Computed values

## Mg2AuCu3 (R-3m)
SevenNet-0 (machine-learned potential) results
elastic constant C44: 27.87 GPa
Poisson's ratio (Hill average): 0.359
longitudinal speed of sound in a polycrystal: 4.286 km/s
transverse speed of sound in a polycrystal: 2.009 km/s
elastic Debye temperature: 269.2 K

## ordered Rb0.5K0.5AgSe (No. 99)
PET-MAD-S 1.6 (machine-learned potential) results
elastic constant C44: 11.54 GPa
Poisson's ratio (Hill average): 0.291
longitudinal speed of sound in a polycrystal: 3.009 km/s
transverse speed of sound in a polycrystal: 1.634 km/s
elastic Debye temperature: 180.1 K

## RbOsF6 (No. 148)
PBEsol results
elastic constant C44: 4.99 GPa
largest spin moment on one atom: 1.588 μB
Poisson's ratio (Hill average): 0.249
longitudinal speed of sound in a polycrystal: 2.063 km/s
transverse speed of sound in a polycrystal: 1.193 km/s
elastic Debye temperature: 154.6 K

## La2Rh4FeNiB2 (No. 139)
SevenNet-l3i5 (machine-learned potential) results
elastic constant C44: 22.14 GPa
Poisson's ratio (Hill average): 0.401
longitudinal speed of sound in a polycrystal: 4.460 km/s
transverse speed of sound in a polycrystal: 1.810 km/s
elastic Debye temperature: 245.8 K